First-principles data

Task: estimate the PBE0 result for NaBiTi2O6 (Cmm2) (on the lattice of NaBiSn2O6).
Answer: computed smallest direct gap 4.609 eV
As measured, unstrained Na0.5Bi0.5TiO3 (alloy, R3c) has an optical gap of 3.03 eV (ceramic, direct-gap Tauc extrapolation, UV-visible Tauc plot).

Task: estimate the HSE06 result for rhombohedral Cs2Rb2KCuSb2 (#166) (-1% biaxial strain in the (10-10) plane).
Answer: computed smallest direct gap 1.504 eV, energy relative to the unstrained cell 0.762 meV/atom and mean in-plane stress, positive in tension -0.263 GPa

Q: What does QSGW give for rhombohedral InBN2 (#160)?
A: The computed smallest direct gap is 2.482 eV.

Q: What does HSEsol give for monoclinic Ag2MgGeSe3Te (#8)?
A: The computed smallest direct gap is 0.842 eV.

Q: What does DD-PBE0 give for tetragonal Li2O (#136)?
A: The computed smallest direct gap is 6.601 eV.

Task: estimate the HSE12s result for orthorhombic MgZn3S2Se2 (#25) (on the lattice of CdZn3S2Se2).
Answer: computed smallest direct gap 2.877 eV, shear modulus (Hill average) 27.99 GPa, Young's modulus (Hill average) 72.36 GPa, Poisson's ratio (Hill average) 0.293, longitudinal speed of sound in a polycrystal 4.871 km/s and transverse speed of sound in a polycrystal 2.637 km/s

Q: What does r²SCAN give for chalcopyrite ZnSiAs2 (+2.4% uniaxial strain along [001])?
A: The computed smallest direct gap is 1.610 eV.
In experiments on unstrained ZnSiAs2 (chalcopyrite, I-42d), the smallest direct gap is 2.12 eV (300 K, A transition, pseudodirect material).

Q: What does HSE06 give for tetragonal AgGaTe2 (#122) (at 2 GPa)?
A: The computed smallest direct gap is 1.335 eV.
As measured, AgGaTe2 (chalcopyrite, I-42d) at ambient pressure has a band gap of 1.32 eV (direct).

Q: What does HSE06 give for monoclinic CaSiP2O8 (#15) (-1.2% uniaxial strain along [001])?
A: The computed smallest direct gap is 8.008 eV.

Task: estimate the PBEsol+D3 result for Na2LiCa6N3S3 (C2/m).
Answer: computed smallest direct gap 0.981 eV

Q: What does HSE06 give for monoclinic In2AlP2As (#8)?
A: The computed smallest direct gap is 1.706 eV and the hole mass (harmonic mean over directions) is 0.229 m_e.

Q: What does GGA-PBEsol give for rhombohedral Pb5Cd2Se2Te5 (#160)?
A: The computed smallest direct gap is 0.533 eV.

Task: estimate the GGA-PBEsol result for monoclinic Ga4Al3As7 (#5) (C2 order with 62% unlike pairs).
Answer: computed smallest direct gap 1.034 eV

Task: estimate the r2SCAN0 result for tetragonal Y2VAsO8 (#82).
Answer: computed smallest direct gap 5.706 eV and median energy of the optical transitions 11.25 eV

Q: What does rSCAN give for KLuO2 (P63/mmc) (at 10 GPa)?
A: The computed smallest direct gap is 4.672 eV.

Task: estimate the rev-vdW-DF2 result for monoclinic SrCaSCl2 (#10).
Answer: computed smallest direct gap 3.830 eV

Q: What does HSE06 give for Ba3Ge4 (Cmmm) (-1.5% biaxial strain in the (001) plane)?
A: The computed smallest direct gap is 0.344 eV.

Q: What does optB88-vdW give for C4H10O (P1) (at 6 GPa)?
A: The computed smallest direct gap is 6.516 eV.

Task: estimate the DD-RSH-CAM result for Cs4Au2PBi (Amm2).
Answer: computed smallest direct gap 1.675 eV and median energy of the optical transitions 3.823 eV

Task: estimate the revM06 result for triclinic ZnInGaSe3Te (#1) (+1.2% uniaxial strain along [100]).
Answer: computed smallest direct gap 3.424 eV

Task: estimate the GGA-PBEsol result for double perovskite NaLa2TaO6 (+3% shear strain between [010] and [001]).
Answer: computed smallest direct gap 4.083 eV

Task: estimate the r2SCAN0 result for tetragonal Cd2Zn3Se5 (#119).
Answer: computed smallest direct gap 2.828 eV

Q: What does mBJ give for GeSe2 (I-42d) (at 8 GPa)?
A: The computed smallest direct gap is 1.797 eV.
Measurements on GeSe2 (P21/c) at ambient pressure find a band gap of 2.5 eV (crystalline).

Q: What does r2SCAN+D4 give for monoclinic C5H8N4O4 (#9)?
A: The computed smallest direct gap is 3.817 eV.